Computed values

Crystal  Symmetry  Case  Functional  Calculated energy gap [eV]
Fe2Co  P-3m1  -2.4% biaxial strain in the (0001) plane  HSE12s  0.0
Sn2HfF8  C2/m  -  r2SCAN+rVV10  4.3
ZnTa4In5  P4/mmm  on the lattice of ZnZr4In5  HSE06  0.0
InSbS3  Cmc21  -  LAK  1.3
ordered In0.625Al0.375P0.125Sb0.875  Pmm2  -  HSEsol  0.6
BaGeAs2O8  C2/m  -  HSE06  5.1
C16H22O8  P-1  at 2 GPa  DD-r2SCANH  5.4
B2 CoGa  Pm-3m  -  SCAN  0.0
C8H8N2O2  C2/c  at 4.5 GPa  HISS  3.6
TiSn3S7Se  R3m  -  evGW@r2SCAN  1.6
BaNiF6  R-3m  +1.5% biaxial strain in the (0001) plane  HSE06  4.0
MgTiF6  Fm-3m  -  revPBE0  7.6